Formula; Symmetry; Case; Functional; Result
AlVSi7O18; P1; -; G0W0 from r2SCAN, before the exciton; computed G0W0 band gap without excitonic effects 6.75 eV
Mg1 Mo3 S4; P1; -; r²SCAN; "mass per unit volume 5.06 g cm⁻³; energy relative to competing phases -16 meV per atom; cohesive energy per atom 4.79 eV per atom"
Pb2SeS; Amm2; -; r2SCAN+rVV10; "mass per unit volume 8.04 g cm⁻³; cohesive energy per atom 3.63 eV per atom"
Ba1 I3 Tl1; Pnma; -; r²SCAN; magnetization M 0.00 μB/atom
N2 O3; P212121; -; HSE06+D3; formation enthalpy 0.04 eV per atom
Cd5 Hg2 Se6 Te3 Zn2; I-4m2; -; r2SCAN+rVV10; atomic volume 28.9 A^3/atom
Al3 Gd2 Na1 O12 Si2; I41/acd; -; r²SCAN; atomic volume 10.7 A^3/atom
Hf2Sn; C2/m; (010) surface; r²SCAN; surface energy per unit area 1.54 J m⁻²